Calculated properties

With r2SCAN+rVV10//rev-vdW-DF2, we obtain for adsorbed cyclo[C(C(CH3)2)CHCHC(CH3)CHCH] on the Ru(0001) surface (remark: the same calculation in rev-vdW-DF2 missed its lab check) a formation energy relative to CH4(g) and H2(g) of 6.60 eV.
With LDA, we obtain for tetragonal (P42/nmc) Hf0.5Zr0.5O2 with Ca on 3.12% of the cation sites and compensating vacancies on 1.56% of the O sites (clamped to the polar phase's (111) plane at -3% biaxial strain, in its own lowest orientation, one quasi-random Zr16Hf15CaO63 cell) (remark: the same calculation in r2SCAN+rVV10 missed its lab check; the tetragonal cell is distorted, and is tetragonal only on average) a mean static dielectric constant at fixed strain of 22.5, a static εzz at fixed strain, z along the film normal and the fourfold axis at about 55° to z of 20.8, a lowest principal static κ at fixed strain of 17.2, an intermediate principal value of the clamped static dielectric tensor of 23.4 and a highest principal static relative permittivity at constant strain of 26.8.
Calculations on the band of the N-C stretch of CH2 bonded to C and N (mixed with the rock of CH3 bonded to C; the 3rd highest in wavenumber of 3 such; one mode per cell) at the reacting site after the step Hf(NEtMe)4 → Hf(NEtMe)3* + NEtMe* on bare (0001) facet of β-phase Si3N4 (slab model with a cell area of 1.5 nm²) with PBEsol (remark: such values missed their lab check in r2SCAN+rVV10; the product may have lower forms) yield a harmonic frequency of 816 cm^-1.
With LAK + Boltzmann transport with a constant relaxation time, we obtain for CoPdO2 delafossite (r²SCAN geometry) (remark: the same calculation in r2SCAN missed its lab check on Hall coefficients for a constant mean free path; the mean Hall coefficient's sign depends on the scattering that is assumed; so anisotropic that a polycrystal's value can lie far from the mean; numerically unsure, as it hardly conducts in one direction) an ordinary RH (B ∥ a, B → 0, 295 K) of 2.29 ×10⁻¹⁰ m³/C, a RH (ordinary, B → 0, B ∥ c, T = 295 K, negative if electron-like) of -2.64 ×10⁻¹⁰ m³/C and an orientationally averaged weak-field ordinary Hall coefficient at 295 K of 0.646 ×10⁻¹⁰ m³/C.
Calculations on gaseous Me2S2 (name: dimethyl disulfide) with ωB97M-V//ωB97X-D3(BJ) yield a S 3p contribution to the orbital occupied by the extra electron at the optimized anion geometry of 92 % and an RMS radius of the excess-electron orbital in the relaxed anion of 2.1 Å.
With r2SCAN-D4/SMD//B3LYP-D4 with no outer waters, we obtain for the aqueous conversion of [WO(OH)2(H2O)3]⁺ (distorted octahedral, doublet) to [WO(OH)2(H2O)2]⁺ (square pyramidal, doublet) (balanced by liquid water) (remark: not checked against measurements) a change in standard Gibbs free energy at 25 °C of 12.0 kJ/mol.
With r2SCAN, we obtain for chlorine incorporated in place of oxygen in an amorphous oxide of In, Ga and Zn in the atomic ratio 1:3:6 (parent site O, CN = 3: Ga 1.82 Å, Zn 1.87 Å, Zn 1.94 Å, Fermi level: CBM, references: ½Cl2, ½O2) (remark: a learned potential made the glass; not checked against measurements; one site in one model; the ion has left its site, so it's more like an interstitial near a neutral vacancy) an E^f (q = -1) of 2.36 eV.
Calculations on the reaction SiCl2(g) + H* → SiHCl2* (insertion in a surface bond) at a surface Si atom on H-covered Si(001)-2×1, with one Ge atom just under the site (2.36 nm² simulation cell) with HSE06-D3(BJ)//r2SCAN+rVV10 (remark: not checked against measurements) yield an activation barrier relative to the adsorbed state of 0.75 eV, an ETS − E(separated reactants) of -0.18 eV, a reverse activation barrier Ea(rev) of 1.97 eV and an energetic span δE, max(Ej − Ei) with state j after state i of 0.75 eV.
With DD-PBE0 on HSE06 geometries, we obtain for a vacancy of Al in α-Al2O3 (R-3c) (charge +3, spin 2, about C1 symmetry, nucleus: O with 4 Al at 1.86 to 1.97 Å, 2.33 Å from the atom with the most spin) (remark: a lower, rearranged state exists; the state is in doubt; the ground state is unsure) an isotropic ¹⁷O hyperfine constant A_iso of -6.03 MHz, a ¹⁷O anisotropic hfi parameter (A∥ − a)/2 of -4.29 MHz, a ¹⁷O CQ of 2.79 MHz and an atomic spin population (Voronoi partitioning) of 0.094 electrons.
With HSE06, we obtain for B on Si's site next to Ga on Si's site in diamond cubic Si (Fd-3m) (in its lowest form at each charge) (remark: the pair may not be bound) a trap level Et − Ev (-2/-1) of 0.43 eV, a pressure dependence of the (-1/-2) level above EV, d(ET − EV)/dP of -9 meV/GPa and a linear pressure coefficient of E_CBM − ε(-1/-2) of -8 meV/GPa.
With PBEsol + Kubo-Greenwood, we obtain for a-Ru45Ta30C25 (simulated melt quench, clamped nuclei) (remark: the same calculation in r2SCAN missed its lab check on glasses; a learned potential made the glass) a ρ_res of 176 μΩ-cm.
With rev-vdW-DF2, we obtain for MoH2Cp2 adsorbed on Si-terminated hexagonal MoSi2(10-11) (remark: this method missed its lab check) an Ead (negative = bound) of -1.24 eV and a reaction energy of formation from solid molybdenum, gaseous CH4 and gaseous H2 of 10.55 eV.
Calculations on a surface Si atom (bonded to 4 Ni and Si, and to F of the adsorbate; level with the adsorbate-free surface's top heavy atom) beside intact adsorbed WF6 on bare NiSi(010), in the setting Pnma, whose b is the shortest axis (coverage 0.89 per nm²) with r2SCAN+rVV10 (remark: the thin slab distorts; the surface is metastable, as it has a lower form; partly dissociated, with a bond stretched by over 18%; at best metastable, as a reacted form is lower) yield a shortest Si-Ni bond distance of 2.25 Å, a longest Si-Ni bond distance of 2.40 Å, a d_Si-Si of 2.46 Å and a Si–F bond length to the adsorbate of 1.68 Å.
With PBEsol on HSE06 geometries, we obtain for Hf on In's site next to a vacancy of In in InGaZnO4 (P2/m) (Ga and Zn ordered in rows, charge -1, spin 1/2, on the In site with 6 O at a mean 2.19 Å and the In site with 6 O at a mean 2.19 Å, about C1 symmetry) a summed spin population Σρ(Ga) of 0.00 electrons, a summed spin population Σρ(Hf) of 0.00 electrons, a summed spin population Σρ(In) of -0.01 electrons, a summed spin population Σρ(O) of 0.95 electrons and a summed spin population Σρ(Zn) of 0.06 electrons.
Calculations on polar orthorhombic (Pca21) HfO2 with Be on 6.25% of the cation sites and compensating vacancies on 3.12% of the O sites (stress-free, one quasi-random Hf30Be2O62 cell, uniform polarization reversal with the polar and spacer layers swapping roles) with PBEsol (remark: not checked against measurements) yield an E_reversed − E_initial (dopants fixed in place) of 6.5 meV per formula unit and a half the switched polarization along c of 41.8 μC/cm2.
Calculations on aqueous silicon–hydrogen bond oxidation in the SiH(GeH3)F–H cluster model of SiGe with HO2⁻ as the oxidizing agent (3 extra explicit H2O, [etchant] = 1 M, multistep oxidation pathway) with DLPNO-CCSD(T)/CBS//B3LYP-D4 plus ωB97M-V/SMD solvation (remark: this method missed its lab check; the change with temperature is unreliable) yield a log10 of the pseudo-first-order Eyring rate constant per bond in s⁻¹ at 80 °C and 1 mol/L etchant of 4.9.
With PBEsol + defect scattering theory, we obtain for a Ni-on-Al substitution in Ru2Al3 (#139) (Al site with multiplicity 2 and Wyckoff letter a) (remark: not checked against measurements) a Δρ0,avg/c in the dilute limit of 49.6 μΩ cm per at.%.
With CCSD(T)//ωB97X-D3(BJ), we obtain for the dissociation of gaseous PtO into Pt and O atoms (remark: not checked against measurements; some of this molecule's thresholds have a large triples correction; includes a large, rough spin-orbit shift; a ground state's spin is unsure) a bond cleavage energy at 0 K of 4.04 eV.
Calculations on a Co-on-Zr substitution in monoclinic ZrO2 (spin-polarized, total moment 5 μB at charge state +2 and 4 μB at charge state +1) with r2SCAN + one-dimensional multiphonon theory with HSE06 coupling (remark: the same atoms are lower as another defect; the spin is unsure; one charge would lose its carrier to a band; the host also self-traps holes; from an extrapolated curve; such values missed their lab check badly, and real capture can be far faster) yield a hole trapping cross-section at 300 K, direct multiphonon mechanism, trap charge +1 before capture of 4.8e-22 cm².
With PBEsol, we obtain for LuRu2Si2 (#139) (r²SCAN geometry) a ρλ along the a axis at constant λ of 15.3 ×10⁻¹⁶ Ω m², a ρ₀λ product along c (constant mean free path approximation) of 9.77 ×10⁻¹⁶ Ω m² and a ρ×λ figure of merit (constant mean free path, from the isotropic average of the conductivity tensor) of 12.9 ×10⁻¹⁶ Ω m².
Calculations on lone antimony adatom on suspended monolayer 1H-WSe2 with one oxygen dopant replacing an Se atom of the upper face (relaxed adsorption geometry, approach from above) with r2SCAN+rVV10 yield a Bader charge on the Sb atom of 0.10 e, a Sb magnetic moment (Hirshfeld) of 2.62 Bohr magnetons, a net spin magnetization of 3 Bohr magnetons and a distance of closest approach between Sb and O atoms of 3.07 Å.
With r2SCAN+rVV10//rev-vdW-DF2, we obtain for the dissociation of adsorbed SiF2N(CH3)2 into adsorbed N(CH3)2 and SiF2 on the Si-terminated TaSi2(10-12) surface (remark: not checked against measurements) an energy change of the surface reaction, each species adsorbed on its own of 0.58 eV.
Calculations on an unsupported 5-cation-layer HfO2 (111) slab cleaved from the monoclinic P21/c phase (double-sided H2O adsorption, 4 per side per 49 Å² cell) with r2SCAN+rVV10 (remark: not checked against measurements) yield an average bond length d_avg in cation layer 1 from the surface (mean of both sides of the slab) of 2.128 Å, an average bond length d_avg in cation layer 2 from the surface (mean of both sides of the slab) of 2.123 Å and an average bond length d_avg in cation layer 3 from the surface (mean of both sides of the slab) of 2.124 Å.
With LAK on r2SCAN geometries, we obtain for an O atom (neighbours In at 2.04 Å (which has 5 O), In at 2.09 Å (6 O), In at 2.20 Å (6 O); 2.33 Å from the defect) at interstitial H (charge -1; as H on metal; nearest metals In at 1.8 Å, In at 2.3 Å, In at 2.5 Å, In at 2.5 Å and In at 3.2 Å) in amorphous In2O3 (remark: such values missed their lab check; a learned potential made the glass; usually not the lowest form at this charge) a NQCC C_Q for ¹⁷O of 4.14 MHz and a quadrupolar asymmetry of 0.28.